Computed values

single Re adatom on a free-standing pristine 1H-NbS₂ monolayer was studied in rev-vdW-DF2 (remark: the same calculation in r2SCAN+rVV10 missed its lab check), where its energy relative to bulk Re at its deepest site equals 1.37 eV and its ΔETS for passing through the sheet (ref. bulk Re) equals 3.97 eV. one Re atom on free-standing pristine hexagonal bilayer SiO2 was studied in r²SCAN+rVV10 (remark: this method missed its lab check), where its energy relative to bulk Re at its deepest site equals 7.80 eV and its ΔETS for passing through the sheet (ref. bulk Re) equals 8.98 eV. one Re atom on free-standing monolayer 1H-WS2 with two S vacancies, one in each face and as close as they can be was studied in r²SCAN+rVV10 (remark: this method missed its lab check), where its energy relative to bulk Re at its deepest site equals 3.63 eV, its ΔETS for passing through the sheet (ref. bulk Re) equals 6.56 eV, its ΔE at the most stable site, relative to an adatom on the defect-free sheet equals -3.18 eV and its ΔETS for passing through the sheet (ref. adatom on pristine sheet) equals -0.26 eV. Within r²SCAN+rVV10, Re single atom on pristine 1T-phase HfS₂ monolayer, free-standing (remark: this method missed its lab check; may not be converged) is found to have an energy relative to bulk Re at its deepest site of 4.12 eV and a ΔETS for passing through the sheet (ref. bulk Re) of 6.02 eV.